DFT results

When an O atom (bonded to 1 In, 1 Ga and 1 Zn at 1.82 to 2.12 Å) in amorphous InGaZnO₄ quenched at 3 K/ps (defect-free, melt-quenched sample 5) is calculated with HSE06 on r2SCAN geometries (remark: such values missed their lab check; a learned potential made the glass), the nuclear quadrupole coupling constant C_Q of ¹⁷O is 3.98 MHz.
When an O atom (bonded to 3 In and 1 Zn at 1.97 to 2.60 Å) in amorphous In-Ga-Zn-O (In:Ga:Zn = 3:1:2) (defect-free, melt-quenched sample 3) is calculated with LAK on r2SCAN geometries (remark: such values missed their lab check; a learned potential made the glass), the nuclear quadrupole coupling constant C_Q of ¹⁷O is 2.79 MHz.